Relaxed structures from a DFT study of the reaction Bi (adatom) + Si (top layer) → Bi (top layer) + Si (adatom) (an adatom's exchange into the top layer) on clean Si(001)-2×1, strained by −1.5% in its plane

They can include metastable forms and reference structures, such as a clean host or a free molecule. Learned potentials proposed many of the starting structures, and made any amorphous part.

A slab (BiH32Si112, net moment 1 μB), relaxed in r2SCAN+rVV10 with the first 64 atoms held:
145
Lattice="15.1441 0 0 0 15.1441 0 0 0 25" pbc="T T F"
H 1.893 0.771 6
H 5.679 0.771 6
H 9.465 0.771 6
H 13.251 0.771 6
H 1.893 3.015 6
H 5.679 3.015 6
H 9.465 3.015 6
H 13.251 3.015 6
H 1.893 4.557 6
H 5.679 4.557 6
H 9.465 4.557 6
H 13.251 4.557 6
H 1.893 6.801 6
H 5.679 6.801 6
H 9.465 6.801 6
H 13.251 6.801 6
H 1.893 8.343 6
H 5.679 8.343 6
H 9.465 8.343 6
H 13.251 8.343 6
H 1.893 10.587 6
H 5.679 10.587 6
H 9.465 10.587 6
H 13.251 10.587 6
H 1.893 12.129 6
H 5.679 12.129 6
H 9.465 12.129 6
H 13.251 12.129 6
H 1.893 14.373 6
H 5.679 14.373 6
H 9.465 14.373 6
H 13.251 14.373 6
Si 1.893 1.893 6.98
Si 5.679 1.893 6.98
Si 9.465 1.893 6.98
Si 13.251 1.893 6.98
Si 1.893 5.679 6.98
Si 5.679 5.679 6.98
Si 9.465 5.679 6.98
Si 13.251 5.679 6.98
Si 1.893 9.465 6.98
Si 5.679 9.465 6.98
Si 9.465 9.465 6.98
Si 13.251 9.465 6.98
Si 1.893 13.251 6.98
Si 5.679 13.251 6.98
Si 9.465 13.251 6.98
Si 13.251 13.251 6.98
Si 0 1.893 8.354
Si 3.786 1.893 8.354
Si 7.572 1.893 8.354
Si 11.358 1.893 8.354
Si 0 5.679 8.354
Si 3.786 5.679 8.354
Si 7.572 5.679 8.354
Si 11.358 5.679 8.354
Si 0 9.465 8.354
Si 3.786 9.465 8.354
Si 7.572 9.465 8.354
Si 11.358 9.465 8.354
Si 0 13.251 8.354
Si 3.786 13.251 8.354
Si 7.572 13.251 8.354
Si 11.358 13.251 8.354
Si 3.806 0.002 9.724
Si 3.841 3.784 9.719
Si 7.567 3.791 9.736
Si 11.414 3.79 9.734
Si 15.112 3.788 9.735
Si 3.798 7.569 9.719
Si 7.518 7.571 9.728
Si 11.368 7.572 9.724
Si 15.099 7.561 9.705
Si -0.001 11.369 9.708
Si 3.843 11.362 9.72
Si 7.549 11.362 9.726
Si 11.409 11.358 9.721
Si 7.531 15.136 9.745
Si 11.371 15.141 9.734
Si 15.076 15.142 9.731
Si 1.867 0.002 10.999
Si 1.914 3.786 10.999
Si 9.5 3.811 11.041
Si 1.866 7.571 11.002
Si 9.439 7.578 11.026
Si 1.92 11.358 11.004
Si 9.484 11.368 11.011
Si 13.245 7.533 11.143
Si 13.293 11.389 11.143
Si 9.458 15.115 11.054
Si 5.653 0.002 11.192
Si 5.699 3.776 11.178
Si 13.263 3.794 11.216
Si 5.645 7.565 11.175
Si 5.693 11.372 11.185
Si 13.213 15.14 11.206
Si 1.891 1.894 12.346
Si 1.889 5.678 12.346
Si 1.864 9.464 12.348
Si 9.382 9.483 12.348
Si 1.89 13.254 12.346
Si 9.474 1.896 12.359
Si 9.52 5.713 12.406
Si 9.466 13.211 12.421
Si 13.316 9.463 12.459
Si 5.678 1.897 12.613
Si 13.244 1.89 12.625
Si 5.649 5.667 12.587
Si 13.232 5.693 12.645
Si 5.618 9.462 12.571
Si 13.244 13.237 12.626
Si 5.675 13.262 12.617
Si 11.319 9.461 13.639
Si 7.588 9.454 13.829
Si 0.096 1.781 13.89
Si 7.671 1.803 13.888
Si 3.687 2.003 13.889
Si 11.257 1.991 13.913
Si 3.68 5.56 13.892
Si 7.638 5.692 13.851
Si 0.094 5.795 13.888
Si 0.052 9.353 13.885
Si 3.66 9.575 13.879
Si 3.684 13.135 13.89
Si 7.664 13.35 13.887
Si 0.095 13.365 13.885
Si 11.264 5.677 13.99
Si 11.284 13.11 13.977
Si 0.984 3.789 14.631
Si 2.779 7.567 14.619
Si 0.96 11.35 14.624
Si 2.794 15.14 14.629
Si 8.608 3.764 14.652
Si 10.336 15.132 14.673
Si 8.275 7.589 15.011
Si 10.647 7.687 15.124
Si 10.639 11.173 15.197
Si 8.116 0.01 15.347
Si 0.579 0 15.389
Si 3.2 3.781 15.39
Si 10.81 3.799 15.396
Si 0.56 7.579 15.382
Si 3.182 11.351 15.385
Bi 7.945 11.365 15.65
Si 12.012 9.421 15.96
